{"compound": "A15 Mo3Ge", "space_group": "Pm-3n", "system": "niobium-for-germanium substitution, 1 in every 8 substituted", "method": "r²SCAN", "substitutional energy [eV]": 1.25}
{"compound": "La2IrRhP2O2", "space_group": "P-4m2", "system": "Mn substituting for Rh, 1 in 4", "method": "r2SCAN+rVV10", "remark": "doubtful: it includes the strain energy of another functional's geometry", "substitutional energy [eV]": -0.22}